DFT results

Formula & Space group & System & Functional & Remark & Result \\
\hline
a-InGaO (In:Ga = 1:2) & - & O atom (bonded to 2 In and 2 Ga; 3.34 Å from the defect) at interstitial H (charge -1; as a hydroxyl; nearest metals Ga at 2.3 Å, In at 2.5 Å, In at 2.5 Å, In at 2.8 Å and Ga at 3.1 Å) & DFT (r2SCAN) & not checked against measurements; a learned potential made the glass; metals trap two of the electrons, and in HSE06 such forms are almost never as stable as charge +1; includes a lasting rearrangement of the glass; without the cell's charged background, about 0.2 eV higher per unit of positive charge; with the core hole its sign may differ & O 1s binding energy shift without final-state effects, relative to the O average in the defect-free film 0.33 eV; initial-state oxygen 1s core-electron binding energy minus that of the same atom without the defect -0.04 eV \\
amorphous In-Ga-Zn oxide (In:Ga:Zn = 2:1:3) & - & O atom (bonded to 2 In and 2 Zn; 2.66 Å from the defect) at an O vacancy (charge +2; the missing O was bonded to 1 In and 3 Zn; nearest metals Zn at 1.9 Å, Zn at 2.1 Å, In at 2.5 Å, Zn at 2.6 Å and Zn at 3.1 Å) & LAK on r²SCAN geometries & such values missed their lab check; a learned potential made the glass & ¹⁷O quadrupole coupling C_Q (eQV_zz/h) -1.86 MHz \\
OH-terminated α-cristobalite SiO2(101) with 4.9 single Si-OH groups per nm² & - & band of the torsion of OH bonded to Hf (one mode per cell) at the reacting site before the step Hf-O-H* + SiMe3(NMe2) → Hf-O-SiMe3* + HNMe2 (earlier: HfCl4 binds at O-H and loses Cl as HCl, then H2O replaces the grafted group's Cl with OH, releasing HCl (three times)), slab model with a cell area of 1.6 nm² & rev-vdW-DF2 & not checked against measurements; less sure, as it couples to atoms that were held & IR intensity per cell with the field normal to the surface 21 km/mol \\
one Si atom replacing C in the vicinity of the SiO2/4H-SiC(1-100) interface & - & at a depth of 2.1 Å in the 4H-SiC from interface 2, site bound to 4 Si & HISS & one site in one model; includes a wider rearrangement of the stack; its depth differs with its charge; the same calculation in HSE06 missed its lab check & Et − Ev (+2/0), 4H-SiC 0.97 eV \\
reaction Rh(acac)(cod)(g) + 22 HCOOH(g) → Rh(s) + 35 CO(g) + 41/2 H2(g) + 11 H2O(g) & - & acac: acetylacetonate, cod: 1,5-cyclooctadiene & ωB97M(2) with measured sublimation enthalpies & the same calculation in ωB97M-V missed its lab check & reaction enthalpy at 298 K 22.36 eV \\
H2 adsorbed on bare monoclinic HfO2(001) & - & coverage 0.95 per nm², intact & HSE06-D3//r²SCAN+rVV10 & the surface is metastable, as it has a lower form & binding energy to the surface (negative if bound) -0.26 eV \\
uncovered (111) face of silver & - & band of the rock of CH3 bonded to N (the 2nd highest in wavenumber of 3 such; 2 modes per cell) at the reacting site after the step SiMe3(NMe2) → SiMe3* + NMe2*, slab model with a cell area of 1.2 nm² & rev-vdW-DF2 & not checked against measurements; the product may have lower forms & IR intensity per cell with the field normal to the surface 0.0 km/mol \\
isolated CH4 molecule on an unsupported h-BN monolayer containing a 13-atom pore (three rings around one B) with one H on each of the 9 rim atoms & - & translocation transition state & HSE06-D3(BJ) on r²SCAN+rVV10 geometries & - & theoretical HOMO–LUMO gap at the Γ point in a periodic sheet of 92 atoms 5.70 eV \\
Nb2N & P-31m & Ge on Nb's site, rich limits set by the pure elements or spontaneous vacancies, ignoring other compounds & RPBE on r²SCAN geometries & not checked against measurements & defect formation energy of dissolved Ge, Nb-rich chemical potentials, bulk Ge reference 2.82 eV; defect formation energy of dissolved Ge, N-rich chemical potentials, bulk Ge reference 1.60 eV \\
amorphous In-Ga oxide (In:Ga = 3:1) & - & In atom (bonded to 5 O; 2.70 Å from the defect) at an O vacancy (charge 0; the missing O was bonded to 3 In and 1 Ga; nearest metals In at 1.8 Å, In at 2.0 Å, Ga at 2.1 Å, In at 2.7 Å and Ga at 3.7 Å) & HSE06 on r²SCAN geometries & such values missed their lab check, which had only other elements; a learned potential made the glass; it may ionize in a larger cell; the sign means little, as η is near 1 & quadrupole coupling constant C_Q of ¹¹⁵In -227 MHz \\
lone H ad-atom on Re(0001) & - & - & r²SCAN+rVV10 & - & minimum adatom–Re distance at the TS of the lowest-barrier hop 1.84 Å; transition-state height above the clean surface's topmost atom, for the lowest-barrier hop 1.25 Å; net atomic charge from Bader analysis at the saddle of the easiest hop -0.35 e; adatom local spin magnetic moment, magnitude, by Hirshfeld analysis at the saddle of the minimum-barrier hop 0.00 μ_B \\
wet-chemical scission of the organosilicate low-k model compound Si(CH3)(OH)2–OSi(OH)3 at its Si–O bond by HF2⁻ plus NH4⁺ in aqueous medium & - & 3 more waters included explicitly, 1 mol dm⁻³ etchant with its components already associated, proceeds associatively, not by the lowest path found & r²SCAN-D4/SMD//B3LYP-D4 & this method missed its lab check & effective activation Gibbs energy at 25 °C (maximum rise above the lowest preceding minimum, reactants included) 54.6 kJ/mol \\